First-principles data

ωB97M-V//ωB97X-D3(BJ) predicts that the reactant complex of the gas-phase ligand exchange Nb((CH3)3CN)(N(CH3)2)3 + Al(CH3)3 → Nb((CH3)3CN)(N(CH3)2)2(CH3) + Al(N(CH3)2)(CH3)2 (singlet) (remark: not checked against measurements) has a relative enthalpy at 298 K (vs. separated reactants) of -105.6 kJ/mol. PW6B95-D3(BJ)//ωB97X-D3(BJ) gives the product complex of the gas-phase reaction Si(CH3)2(N(CH3)2)2 + Si(NH2)4 → Si(CH3)2(NH2)(N(CH3)2) + Si(NH2)3(N(CH3)2) (singlet; second reactant: a molecular model of an amino group; surface modeled: silicon nitride) (remark: not checked against measurements) a relative enthalpy at 298 K (vs. separated reactants) of -24.2 kJ/mol. PBE0-D3(BJ)//ωB97X-D3(BJ) predicts that the reactant complex of the gas-phase ligand exchange Si(CH3)3(N(CH3)2) + AlH3 → SiH(CH3)2(N(CH3)2) + AlH2(CH3) (in the singlet electronic state) (remark: not checked against measurements) has a relative enthalpy at 298 K (vs. separated reactants) of -126.2 kJ/mol. PW6B95-D3(BJ)//ωB97X-D3(BJ) predicts that the pre-reaction complex of the gas-phase ligand exchange MoO2I2 + BH3 → MoH(O)2I + BH2I (in the singlet electronic state) (remark: not checked against measurements) has a relative enthalpy at 298 K (vs. separated reactants) of -95.8 kJ/mol.